Simulation summary

Hf3AlN2 (space group P63/mmc)
functional: DFT (r2SCAN)
lattice constant a: 3.171 Å
lattice constant c: 19.62 Å

tetragonal ScFe4Ga4Al4 (space group I4/mmm)
functional: DFT-PBEsol
lattice constant a: 8.469 Å
lattice constant c: 4.995 Å

modified spinel Mg2SiO4, As at the Si position (As_Si), 1/4 substitution
functional: hybrid DFT (HSE06)
lattice constant a: 5.696 Å
lattice constant b: 11.77 Å
lattice constant c: 8.252 Å
mean distance from the doped site to its 4 nearest neighbours: 1.839 Å
change in volume per atom: 2.965 %

monoclinic As2Se3 (space group C2/m), C at the As position (C_As) (3-fold site), 1/12 substitution
functional: r2SCAN+rVV10
lattice constant a: 13.58 Å
lattice constant b: 3.753 Å
lattice constant c: 9.621 Å
mean distance from the doped site to its 3 nearest neighbours: 1.867 Å
change in volume per atom: 1.156 %

tetragonal AgGaS2, Zr at the Ga position (Zr_Ga), x_Zr = 10%
functional: DFT (r2SCAN)
lattice constant a: 5.745 Å
lattice constant c: 10.60 Å
mean distance from the doped site to its 4 nearest neighbours: 2.463 Å
change in volume per atom: 1.655 %

Ag6InSn (space group P-6m2), Bi substituting for Sn, 1 in 6
functional: DFT (r2SCAN)
lattice constant a: 6.011 Å
lattice constant c: 4.793 Å
mean distance from the doped site to its 12 nearest neighbours: 3.056 Å
change in volume per atom: 0.818 %

AlBNP (space group Pmc21), Ge substituting for B, 1 in 8
functional: DFT (r2SCAN)
lattice constant a: 3.239 Å
lattice constant b: 5.810 Å
lattice constant c: 5.075 Å
mean distance from the doped site to its 2 nearest neighbours: 1.934 Å
change in volume per atom: 3.150 %

NiAl (space group I41/amd), Au substituting for Ni, 1 in 18
functional: DFT (r2SCAN)
lattice constant a: 3.499 Å
lattice constant c: 7.911 Å
mean distance from the doped site to its 12 nearest neighbours: 2.653 Å
change in volume per atom: 1.950 %